Calculations on mobile holes (h⁺) in Ba3Nb2O2(PO4)4 in P-1 with HSE06+SOC yield a maximum power factor divided by relaxation time at 900 K of 7.8 ×10¹⁰ W/(m K² s).